DFT results

AgSbO(SeO3)2 [Cmcm], recoil-free γ-ray resonance absorption by antimony-121 / r2SCAN+rVV10 / Sb IS vs. InSb 8.51 mm/s / antimony nuclear quadrupole coupling e²Qq 5.20 mm/s / electric field gradient Vzz at Sb -11.9 ×10²¹ V/m² / EFG asymmetry (Sb) 0.13
Pd3SbAs [C2/m], recoil-free γ-ray resonance absorption by antimony-121 / r2SCAN meta-GGA / Sb IS vs. InSb -1.12 mm/s / antimony nuclear quadrupole coupling e²Qq 3.16 mm/s / electric field gradient Vzz at Sb -7.21 ×10²¹ V/m² / EFG asymmetry (Sb) 0.64